Simulation summary

At the r2SCAN level, an H atom (of a hydroxyl; nearest O at 1.014 and 1.64 Å; its O has Ga at 1.92 Å (which has 4 O), Ga at 2.12 Å (5 O), Zn at 2.28 Å (5 O)) at interstitial H (charge -1; as a hydroxyl; nearest metals Ga at 2.5 Å, Ga at 2.6 Å, Zn at 2.6 Å, In at 2.7 Å and Ga at 2.8 Å) in non-crystalline InGaZnO<sub>4</sub> formed by cooling at 270 kelvin per picosecond (remark: such values missed their lab check, which had only other elements; a learned potential made the glass; it may ionize in a larger cell; metals trap two of the electrons, and in HSE06 such forms are almost never as stable as charge +1; includes a lasting rearrangement of the glass) shows a ²H QCC (C_Q) of 0.164 MHz and a quadrupole asymmetry parameter η of 0.08.

At the HSE06-D3(BJ)//r²SCAN+rVV10 level, tricarbonyl(trimethylenemethane)ruthenium adsorbed on a full inhibitor layer of hexafluoroacetylacetone (enol) (bound by Hhfac + NH2* → C5HO2F6* + NH3; 1.7 per nm²), less one molecule per cell, on amorphous Si<sub>3</sub>N<sub>4</sub> with 4.3×10¹⁴ cm⁻² NH<sub>2</sub> and 4.3×10¹⁴ cm⁻² NH (1.16 nm² supercell) (remark: not checked against measurements; one patch of a glass that a learned potential made; the slab has a lower form) shows an energy change on adsorption of the intact molecule (negative if bound) of -0.82 eV.

According to RPBE, the lithium niobium oxide LiNbO<sub>3</sub> (No. 161) (LiNbO3-type structure, in hydrostatic tension) (remark: not checked against measurements; in r2SCAN an instability sets in before the peak) has an ideal hydrostatic tensile strength (first maximum of the true stress) of 5.62 GPa and a mean linear engineering strain at peak stress of 4.7 %.

According to CCSD(T)//ωB97X-D3(BJ), gaseous CrMe (name: methylchromium) (remark: not checked against measurements; spin-contaminated) has an adiabatic electron affinity of 0.58 eV and a VDE of the anion of 0.58 eV.

At the transition-state theory on rev-vdW-DF2//r²SCAN+rVV10 level, H2O adsorbed on a full inhibitor layer of acetylacetone (enol) (bound by Hacac → C5H7O2* + ½ H2; 2.5 per nm²) on clean Ru(0001) surface (1.57 nm² supercell, gas pressure 10 Pa) (remark: r2SCAN+rVV10 missed its lab check on layers' densities and losses) shows a log10 of the equilibrium fractional coverage by the intact molecule at 250 °C, ignoring reactions of -8.8.

According to ωB97M-V/SMD//B3LYP-D4, the aqueous GeH<sub>2</sub>(SiH<sub>3</sub>)-OH + H<sub>2</sub>O<sub>2</sub> reaction (Ge–O cleaved, etchant O–O bond preserved, SiGe cluster model) (associative pathway, 3 additional explicit waters, etchant concentration 1 mol/L) (remark: this method missed its lab check) has a gas-phase electronic energy term in the Gibbs free energy barrier ΔG‡ at 25 °C of 14.7 kJ mol⁻¹, a continuum solvation term of the activation Gibbs energy ΔG‡ at 25 °C of 28.9 kJ mol⁻¹, a zero-point component ΔE<sub>ZPE</sub> of the Gibbs activation energy at 25 °C of -3.7 kJ mol⁻¹, a thermal enthalpy correction to ΔG‡ (excluding ZPE) at 25 °C of -3.5 kJ mol⁻¹ and an entropic component of the activation free energy (−TΔS, 25 °C) of 57.2 kJ mol⁻¹.

At the ωB97M-V//r²SCAN+rVV10 level, the reaction O-[C8H11O2Si]* + Ru(EtCp)2 → O-Ru(EtCp)* + [C8H11O2Si]EtCp (Ru(EtCp)2 = bis(ethylcyclopentadienyl)ruthenium) at a full inhibitor layer of trimethoxy(phenyl)silane (bound by SiPh(OMe)3 + H* → SiC8H11O2* + CH4O; 2.1 per nm²) on amorphous SiO2 with 4.1 OH per nm² (1.45 nm² cell) (remark: not checked against measurements; a higher saddle may lie on the way; from a constrained structure, not a true saddle; one patch of a glass that a learned potential made; the slab has a lower form) shows an E<sub>TS</sub> − E(separated reactants) of 3.06 eV and an activation barrier relative to the adsorbed state of 3.93 eV.

According to HISS, interstitial H near the interface of Al2O3 on As-terminated In0.5Ga0.5As(001) (depth 1.2 Å in In<sub>0.5</sub>Ga<sub>0.5</sub>As from interface 2, bottom In<sub>0.5</sub>Ga<sub>0.5</sub>As(001) face (As-terminated) in contact with Al<sub>2</sub>O<sub>3</sub>, As coordination 1 at charge +1 and 1 at charge -1) (remark: one site in one model; includes a wider rearrangement of the stack; the same calculation in HSE06 missed its lab check) has an effective U for charge state 0 of -0.70 eV.

At the B2GP-PLYP-D3(BJ)//ωB97X-D3(BJ) level, the gas-phase dissociative ionization e⁻ + Ru(O)H → RuO + H⁺ + 2 e⁻ (remark: not checked against measurements) shows a thermodynamic threshold energy at 0 K of 16.26 eV.

According to r2SCAN, interstitial F at the Σ7 (321)[-111] symmetric tilt grain boundary in CsCl-type NiAl (most stable interstitial site, one solute atom per 0.92 nm²) (remark: not checked against measurements) has a segregation energy, E<sub>seg</sub>, with the solute at an interstitial site in bulk NiAl as reference (negative for attraction) of -1.88 eV.

At the RPBE//r²SCAN+rVV10 level, the reaction AsH3(g) → AsH2* + H* (dissociative adsorption; AsH2 goes to the Ga atom and H to the N atom) at two bonded surface atoms (bare Ga and bare N) on clean GaN(10-10) (1.32 nm² cell) (remark: not checked against measurements) shows an energy of adsorption before reaction, with negative values for bound states of -0.25 eV and an E(product) − E(separated reactants) of -1.90 eV.

According to r²SCAN+rVV10//rev-vdW-DF2, TiI(ads) + H(ads) → Ti(ads) + HI(ads) on Al-terminated Al<sub>3</sub>Ti(110) (remark: the same calculation in rev-vdW-DF2 missed its lab check; a lower minimum lies just before the saddle; the top lies below the separated reactants or products) has an activation barrier with respect to the separately adsorbed reactants of 2.39 eV.

At the r²SCAN+rVV10 level, rock salt GaN with Zn on 4.17% of the cation sites and Hf on 4.17% of the cation sites (stress-free, one quasi-random Ga44Zn2Hf2N48 cell) (remark: not checked against measurements) shows a unit-cell parameter a of 4.235 angstrom.

According to r²SCAN+rVV10, a free-standing (011) film of 8 cation layers cut from polar orthorhombic (Pca21) HfO2 (polar axis c, at -3% biaxial strain, bare) (remark: not checked against measurements; it may have no barrier to the lower form; only metastable) has a bulk-normalized polar displacement at the slab center (component along the bulk polarization) of 63 %, a magnitude of the in-plane cation–anion polar displacement at the film center of 0.215 angstrom and a polar displacement of cations relative to anions at the film center, toward the positive surface of 0.073 angstrom.

According to r²SCAN + defect scattering theory, the point defect Pt<sub>Si</sub> in titanium silicide TiSi (No. 62) (remark: not checked against measurements; only the initial slope, as a whole at.% may add far less) has a direction-averaged residual resistivity per atomic percent in the dilute limit of 134 μΩ cm per at.%, a dilute-limit defect resistivity per at.% for current along a of 140 μΩ cm per at.%, a residual resistivity increase per at.% of defects along [010], dilute limit of 138 μΩ cm per at.% and a Δρ<sub>0</sub>,c per at.% in the dilute limit of 124 μΩ cm per at.%.

At the r2SCAN level, tetragonal (P42/nmc) HfO2 with In on 12.5% of the cation sites and compensating vacancies on 3.12% of the O sites (stress-free, one quasi-random Hf28In4O62 cell) (remark: the same calculation in r2SCAN+rVV10 missed its lab check; the tetragonal cell is distorted, and is tetragonal only on average; the cell is held, and may deform if free) shows an ε<sub>r</sub>^S (static, mean) of 31.4, a smallest principal component of the clamped static dielectric tensor of 22.5, an intermediate principal clamped static permittivity ε^S of 29.6 and a largest eigenvalue of the static dielectric tensor at fixed strain of 42.1.

At the rev-vdW-DF2//r²SCAN+rVV10 level, the reaction [C2H5O]* + MoO2Cl2 → Cl* + [C2H5O]MoO2Cl at a full inhibitor layer of ethanol (bound by EtOH + OH* → C2H5O* + H2O; 3.4 per nm²), less one molecule per cell, on amorphous WO<sub>3</sub> with 4.1 × 10¹⁴ OH/cm² (model of W native oxide) (1.46 nm² supercell) (remark: not checked against measurements; one patch of a glass that a learned potential made) shows a reaction energy from the separated reactants to the adsorbed products of -0.33 eV and a ΔE<sub>r</sub> for non-interacting reactants going to non-interacting products of 0.31 eV.

At the RPBE on r²SCAN+rVV10 geometries level, a hexagonal wurtzite Al<sub>0.75</sub>Y<sub>0.25</sub>N(0001) slab between the Nb-terminated (111) surfaces of two NbN electrodes shorted together (idealized single-domain stack with sharp interfaces, film of 8 cation planes with minority cations ordered in zigzag chains, its in-plane lattice imposed on NbN (NaCl prototype)) (remark: the same calculation in HSE06 missed its lab check; the electrode is strained by up to 7.4%; an electrode reconstructed) shows a φ<sub>Bn</sub> at the interface where P points from the electrode into the film of 0.70 eV, a Φ<sub>n</sub> (P pointing toward the interface) of 0.99 eV, a hole SBH at the interface on the tail side of the polarization vector of 2.15 eV and a hole Schottky barrier height with polarization pointing toward the interface of 1.87 eV.

At the LC-ωPBE-D3(BJ)/SMD//B3LYP-D4 level, the oxidative attack of ClO⁻ on the Si–Si bond of the Si(SiH<sub>3</sub>)F<sub>2</sub>–SiH<sub>3</sub> cluster model of Si in water (extra explicit H2O: 3, etchant: 1 mol/L, reaction type: multistep oxidation) (remark: this method missed its lab check; no saddle was found, so a constrained structure stands in for it) shows a G<sub>rel</sub> of the 1st TS (forming Si–O bond, 25 °C, zero at separated reactants) of 42.0 kJ mol⁻¹.

At the PBE0-D3(BJ)/SMD//B3LYP-D4 with 12 explicit outer waters level, the aqueous equilibrium [Fe(H2O)6]³⁺ + H2PO2⁻ ⇌ [Fe(H2PO2)(H2O)5]²⁺ + H2O (ligand, in any protonation state: hypophosphite) (remark: the same calculation in ωB97M-V/SMD missed its lab check; the method's mean absolute error on like measurements is 2.2 log units) shows a log stability constant (log₁₀ K) at 25 °C of 3.7.

At the HSE06 level, the point defect Cd<sub>Ge</sub> in Ge (remark: an unsure finite-size correction; spin-orbit coupling matters here, and is left out; may be too deep; a charge may not be stable; this method missed its lab check) shows a (0/-) CTL above the VBM of 0.24 eV, a (0/-) CTL below the CBM of 0.52 eV, a (-/2-) CTL above the VBM of 0.47 eV and a (-/2-) CTL below the CBM of 0.29 eV. As measured, Ge (Fd-3m) has a defect level above the valence band of 0.16 eV (for Cd, acceptor), a defect level above the valence band of 0.05 eV (for Cd, acceptor) and a defect level above the valence band of 0.06 eV (for Cd, double acceptor, first ionization level).

At the r²SCAN molecular dynamics level, the recoil ejection of Cl from the surface of Si(111), with one H on each top Si atom, then modified (H replaced by Cl: 2.6 per nm²) (kick along the outward normal to the Cl atom, which has 1 Cl-Si bond to the surface and is outermost, 1.15 nm² cell at 0 K, one trajectory after a recoil of 4.929 eV) shows a Cl restoring force (t = 10.27 fs) of 2.65 eV/Å, a Cl restoring force (t = 22.81 fs) of 2.28 eV/Å, a Cl restoring force (t = 38.21 fs) of 1.73 eV/Å, a Cl restoring force (t = 55.81 fs) of 0.96 eV/Å and a Cl restoring force (t = 80.01 fs) of 0.35 eV/Å.

According to PBE0-D3(BJ)//ωB97X-D3(BJ), gaseous TiF(OH)3 (name: fluorotrihydroxotitanium) (remark: not checked against measurements) has a first vertical ionization energy of 11.68 eV, an adiabatic ionization potential of 10.76 eV, an adiabatic electron affinity of 0.56 eV and a VDE of the anion of 1.47 eV.

According to r²SCAN+rVV10, a free-standing (001) slab of monoclinic (P21/c) ZrO<sub>2</sub> with 8 cation layers (2 × (O → 2 F) per face per cell, cell area 27 Å²) (remark: not checked against measurements; the k-mesh can miss a band edge) has an average bulk-based EA of the two surfaces of 5.20 eV.

According to optB88-vdW//rev-vdW-DF2, F–H bond scission in adsorbed HF on Mo(110) with a F precoverage of 7.1 × 10^14 cm⁻² (surface cell area 1.12 nm²) (remark: the same calculation in rev-vdW-DF2 missed its lab check on clean surfaces' barriers; the layer rearranges into a higher form than its reference, and a lower one may exist) has a reverse reaction barrier with respect to separately adsorbed products of 1.67 eV.

According to r²SCAN+rVV10, HfO<sub>2</sub>:Ce (9.38 cat%) in the monoclinic P21/c phase (relaxed lattice parameters and positions (zero stress), one Hf<sub>29</sub>Ce<sub>3</sub>O<sub>64</sub> SQS, no configurational averaging) has an ECN(Ce) of 6.7, an average bond length l<sub>av</sub> of Ce of 2.248 angstrom, an ECN(Hf) of 6.7, an average bond length l<sub>av</sub> of Hf of 2.131 angstrom, an ECN(O) of 3.4 and an average bond length l<sub>av</sub> of O of 2.140 angstrom.

According to CCSD(T)//ωB97X-D3(BJ), the gas-phase dissociative electron attachment e⁻ + i-Si4H10 → SiH(SiH3)2⁻ + SiH3 (remark: not checked against measurements) has a thermodynamic threshold energy at 0 K of 0.98 eV.

According to r2SCAN, a Ga atom (neighbours O at 1.81, 1.84, 1.85 and 1.91 Å; nearest metal Ga at 3.05 Å; 2.23 Å from the defect) at an O vacancy (charge +1; the missing O was bonded to 3 Ga; nearest metals Ga at 1.9 Å, Ga at 2.2 Å, Ga at 2.6 Å, Ga at 2.7 Å and Ga at 2.9 Å) in Ga<sub>2</sub>O<sub>3</sub> in the amorphous phase (remark: a learned potential made the glass; this form is never the stable one in HSE06) has a s contribution to the local spin moment in the PAW sphere of 0.003 electrons, a p-electron spin moment of the atom within its PAW sphere of 0.002 electrons and a net spin of d character in the atom's projector augmented-wave sphere of 0.001 electrons.

At the HSE06-D3(BJ)//r²SCAN+rVV10 level, a neutral O atom on C's site in 4H-SiC(000-1) covered by adsorbed hydrogen (0.98 nm² supercell) (remark: r2SCAN+rVV10 missed its lab check; includes a rearrangement of the surface) shows a segregation energy from the fifth atomic layer to the third atomic layer (negative if favourable) of 0.13 eV.

At the BEEF-vdW on rev-vdW-DF2 geometries level, an ordered monolayer of the thiol C8H18S (R-SH → RS* + ½ H2, R = octyl) on unmodified TiN (100) surface (coverage 3.2 molecules nm⁻², 2 per surface cell) (remark: this kind of calculation missed its lab check; such changes were mostly too negative) shows a work function change upon coating of 1.09 eV.

At the HSE06 on r²SCAN geometries level, a Zn atom (neighbours O at 1.88, 1.95, 1.96 and 2.27 Å; nearest metal Ga at 2.94 Å; 4.4 Å from the defect) at an O vacancy (charge +1; the missing O was bonded to 3 Ga; nearest metals Ga at 1.7 Å, Ga at 1.9 Å, Ga at 2.2 Å, Ga at 3.4 Å and Ga at 3.5 Å) in a-InGaZnO (In:Ga:Zn = 1:3:2) (remark: a learned potential made the glass; this form is never the stable one in HSE06) shows a s contribution to the local spin moment in the PAW sphere of 0.001 electrons, a p-electron spin moment of the atom within its PAW sphere of 0.001 electrons and a net spin of d character in the atom's projector augmented-wave sphere of 0.001 electrons.

At the ωB97M-V//ωB97X-D3(BJ) level, the gas-phase dissociative electron attachment e⁻ + YCl2(SMe) → YCl2⁻ + SMe (remark: not checked against measurements) shows a thermodynamic threshold energy at 0 K of 2.18 eV.